First-principles data

barium-doped HfO$_2$ in the polar Pca2_1 phase, Ba on 3.12% of cation sites with compensating V_O on 1.56% of O sites, Hf$_{31}$BaO$_{63}$ SQS (one configuration), (111) film strained biaxially by -1%, collective polarization reversal with role reversal of polar and spacer layers | GGA-PBEsol (remark: the same calculation in r2SCAN+rVV10 missed its lab check; the saddle didn't fully converge; real films switch at far lower fields) | intrinsic coercive field from the path's steepest slope (forward) 14.2 MV/cm | intrinsic coercive field from the path's steepest slope (backward) 11.2 MV/cm
polar orthorhombic (Pca21) ZrO2 with Mg on 3.12% of the cation sites and compensating vacancies on 1.56% of the O sites, (001) film at -2% biaxial strain, one quasi-random Zr31MgO63 cell, uniform polarization reversal with oxygen crossing the cation planes, through Pbcm | GGA-PBEsol (remark: the same calculation in r2SCAN+rVV10 missed its lab check; real films switch at far lower fields) | intrinsic coercive field from the path's steepest slope (forward) 14.2 MV/cm | intrinsic coercive field from the path's steepest slope (backward) 14.2 MV/cm
aluminum-doped Hf$_{0.5}$Zr$_{0.5}$O$_2$ in the polar Pca2_1 phase, Al on 6.25% of cation sites with compensating V_O on 1.56% of O sites, biaxially strained (+1%) (111) film, single Hf$_{15}$Zr$_{15}$Al$_2$O$_{63}$ SQS, coherent polarization reversal, O-crossing path through Pbcm (cation planes traversed) | GGA-PBEsol (remark: the same calculation in r2SCAN+rVV10 missed its lab check; real films switch at far lower fields) | intrinsic coercive field from the path's steepest slope (forward) 16.6 MV/cm | intrinsic coercive field from the path's steepest slope (backward) 16.3 MV/cm
polar orthorhombic (Pca21) Hf0.5Zr0.5O2 with Ge on 6.25% of the cation sites, (111) film at -2% biaxial strain, one quasi-random Hf15Zr15Ge2O64 cell, uniform polarization reversal through the tetragonal structure | GGA-PBEsol (remark: the same calculation in r2SCAN+rVV10 missed its lab check; the tetragonal structure is distorted; real films switch at far lower fields) | intrinsic coercive field from the path's steepest slope (forward) 12.1 MV/cm | intrinsic coercive field from the path's steepest slope (backward) 8.3 MV/cm
neodymium-doped ZrO$_2$ in the polar Pca2_1 phase, Nd on 6.25% of cation sites with compensating V_O on 1.56% of O sites, zero external stress, single Zr$_{30}$Nd$_2$O$_{63}$ SQS cell, concerted ferroelectric switching via tetragonal geometry | r2SCAN+rVV10 (remark: this method missed its lab check; real films switch at far lower fields) | intrinsic coercive field from the path's steepest slope (forward) 7.9 MV/cm | intrinsic coercive field from the path's steepest slope (backward) 4.4 MV/cm
wurtzite AlN with Er on 4.17% of the cation sites, stress-free, one quasi-random Al46Er2N48 cell, uniform polarization reversal through the layered hexagonal structure | r2SCAN meta-GGA (remark: the same calculation in r2SCAN+rVV10 missed its lab check; real films switch at far lower fields) | intrinsic coercive field from the path's steepest slope (forward) 31.1 MV/cm | intrinsic coercive field from the path's steepest slope (backward) 31.1 MV/cm
polar orthorhombic (Pca21) Hf0.5Zr0.5O2 with Ta on 6.25% of the cation sites and N on 3.12% of the anion sites, stress-free, one quasi-random Hf15Zr15Ta2O62N2 cell, uniform polarization reversal with oxygen crossing the cation planes, through Pbcm | GGA-PBEsol (remark: the same calculation in r2SCAN+rVV10 missed its lab check; real films switch at far lower fields) | intrinsic coercive field from the path's steepest slope (forward) 16.7 MV/cm | intrinsic coercive field from the path's steepest slope (backward) 16.8 MV/cm
AlN (wurtzite), B content 4.17% of cation sites, 0% biaxially strained (0001) film, disorder represented by a single Al$_{46}$B$_2$N$_{48}$ SQS, concerted polarization flip through the flat-layered hexagonal structure | r2SCAN+rVV10 (remark: this method missed its lab check; real films switch at far lower fields) | intrinsic coercive field from the path's steepest slope (forward) 37.8 MV/cm | intrinsic coercive field from the path's steepest slope (backward) 37.8 MV/cm
Sc/F co-substituted polar orthorhombic Hf$_{0.5}$Zr$_{0.5}$O$_2$, Sc at 6.25% of the cation sublattice and F at 3.12% of the anion sublattice, zero external stress, single Hf$_{15}$Zr$_{15}$Sc$_2$O$_{62}$F$_2$ SQS cell, concerted ferroelectric switching via tetragonal geometry | r2SCAN meta-GGA (remark: the same calculation in r2SCAN+rVV10 missed its lab check; real films switch at far lower fields) | intrinsic coercive field from the path's steepest slope (forward) 16.2 MV/cm | intrinsic coercive field from the path's steepest slope (backward) 15.9 MV/cm
polar orthorhombic (Pca21) HfO$_2$ with Y on 12.5% of the cation sites and Nb on 12.5% of the cation sites, zero external stress, single Hf$_{24}$Y$_4$Nb$_4$O$_{64}$ SQS cell, concerted ferroelectric switching via tetragonal geometry | GGA-PBEsol (remark: the same calculation in r2SCAN+rVV10 missed its lab check; real films switch at far lower fields) | intrinsic coercive field from the path's steepest slope (forward) 10.8 MV/cm | intrinsic coercive field from the path's steepest slope (backward) 13.3 MV/cm
GaN (wurtzite), Sc content 50% of cation sites, -1% biaxially strained (0001) film, disorder represented by a single Ga$_{24}$Sc$_{24}$N$_{48}$ SQS, concerted polarization flip through the flat-layered hexagonal structure | GGA-PBEsol (remark: the same calculation in r2SCAN+rVV10 missed its lab check; real films switch at far lower fields) | intrinsic coercive field from the path's steepest slope (forward) 17.5 MV/cm | intrinsic coercive field from the path's steepest slope (backward) 17.3 MV/cm
polar orthorhombic (Pca21) Hf0.5Zr0.5O2 with Pb on 3.12% of the cation sites and compensating vacancies on 1.56% of the O sites, stress-free, one quasi-random Zr16Hf15PbO63 cell, uniform polarization reversal with oxygen crossing the cation planes, through Pbcm | r2SCAN+rVV10 (remark: this method missed its lab check; real films switch at far lower fields) | intrinsic coercive field from the path's steepest slope (forward) 14.9 MV/cm | intrinsic coercive field from the path's steepest slope (backward) 14.8 MV/cm
Al$_{0.83}$Sc$_{0.17}$N (wurtzite), Lu content 2.08% of cation sites, σ = 0, Al$_{39}$Sc$_8$LuN$_{48}$ SQS (one configuration), homogeneous P reversal, wurtzite → h-BN-like → inverted wurtzite | GGA-PBEsol (remark: the same calculation in r2SCAN+rVV10 missed its lab check; real films switch at far lower fields) | intrinsic coercive field from the path's steepest slope (forward) 16.8 MV/cm | intrinsic coercive field from the path's steepest slope (backward) 17.0 MV/cm
GaN (wurtzite), Mg content 4.17% and Zr content 4.17% of cation sites, σ = 0, Ga$_{44}$Mg$_2$Zr$_2$N$_{48}$ SQS (one configuration), homogeneous P reversal, wurtzite → h-BN-like → inverted wurtzite | GGA-PBEsol (remark: the same calculation in r2SCAN+rVV10 missed its lab check; real films switch at far lower fields) | intrinsic coercive field from the path's steepest slope (forward) 34.6 MV/cm | intrinsic coercive field from the path's steepest slope (backward) 33.6 MV/cm
wz-AlN, ε = +2% (biaxial), (0001) film, collective wurtzite-to-wurtzite inversion via the layered-hexagonal geometry | DFT-LDA (remark: the same calculation in r2SCAN+rVV10 missed its lab check; real films switch at far lower fields) | intrinsic coercive field from the path's steepest slope (forward) 27.5 MV/cm | intrinsic coercive field from the path's steepest slope (backward) 27.4 MV/cm
polar orthorhombic (Pca21) HfO2 with Ce on 6.25% of the cation sites, (111) film at -1% biaxial strain, one quasi-random Hf30Ce2O64 cell, uniform polarization reversal with the polar and spacer layers swapping roles | r2SCAN+rVV10 (remark: this method missed its lab check; another path to the same state is lower; real films switch at far lower fields) | intrinsic coercive field from the path's steepest slope (forward) 14.1 MV/cm | intrinsic coercive field from the path's steepest slope (backward) 14.1 MV/cm